DFT results

compound  case  theory  remark  result
H-elimination step cyclo[CH2CH2CH2CH2CH]* → cyclo[CH2CH2CH2CHCH]* + H* on an Ru(0001) slab  -  r2SCAN+rVV10//rev-vdW-DF2  the same calculation in rev-vdW-DF2 missed its lab check  intrinsic activation energy of the surface step, from the adsorbed reactant 0.08 eV
GaN, layered hexagonal, buckling suppressed by constraint, Y dopant on 16.7% of cation sites  lattice-matched in plane to wurtzite (0001), biaxially strained by +2%, one SQS supercell (Ga40Y8N48)  r2SCAN+rVV10  -  cell volume divided by the number of cation sites 23.87 Å³; unit-cell c/a ratio 1.466; (σxx + σyy)/2 with z along the plane normal, tensile positive -7.4 GPa
amorphous InGaZnO4 (a-InGaZnO4)  O atom (bonded to 1 Ga and 3 Zn; 2.94 Å from the defect) at an O vacancy holding two H (charge 0; as two H on metals; the missing O was bonded to 2 In, 1 Ga and 1 Zn; nearest metals In at 2.1 Å, Zn at 2.2 Å, Ga at 2.3 Å, In at 2.6 Å and Zn at 3.0 Å)  DFT (r2SCAN)  such values missed their lab check; a learned potential made the glass  nuclear quadrupole coupling constant C_Q of ¹⁷O 4.56 MHz; asymmetry ηQ of the quadrupole coupling tensor 0.60
gas-phase dissociative ionization e⁻ + AuMe(PF3) → Au(PF3)⁺ + CH3 + 2 e⁻  -  ωB97M-V//ωB97X-D3(BJ)  not checked against measurements  thermodynamic threshold energy at 0 K 10.45 eV